We ran r²SCAN+rVV10+SOC on a Sn_Bi center in CsLiTlBi [R3m] (1 in 8) (remark: doubtful: it includes the strain energy of another functional's geometry) and found that its substitution energy is 0.7 eV.

When Hf₂TiN₂ [C2/m] is calculated with DFT-LDA, the density of states N(E) averaged over approximately EF ± 0.4 eV is 0.454 states/eV per atom.